CdZnTe2(11-20) surface (space group P3m1), 9.0 Å film by PBE+D3 => theoretical Eg (direct) 1.769 eV
Ta2NbGe4Si2, (001)-oriented film, about 13 Å thick (on the ordered crystal's own axes), with V for the outermost Ge by r2SCAN => density of states within about 0.2 eV of the Fermi energy 0.737 states/eV per atom, spin polarization near EF -6.63 %, maximum local spin moment 1.684 Bohr magnetons